First-principles data

Compound, Space group, Functional, E_f [eV per atom]
SrNaSb, P63/mmc, DFT (LDA), -0.89